At the r²SCAN+rVV10 level, initially clean Ag(100) after adsorption of 24.1 O atoms per nm² (surface unit cell of 1.33 nm²) (remark: a rebuilt layer, which a real surface needn't reach; from a provisional projection; the slab may be too thin) shows a mean ICOHP of the intact back bonds to Ag before the modification (surface Ag bonded to 2 O of the added atoms) of -0.59 eV and a mean ICOHP of the intact back bonds to Ag after the modification (surface Ag bonded to 2 O of the added atoms) of -0.34 eV.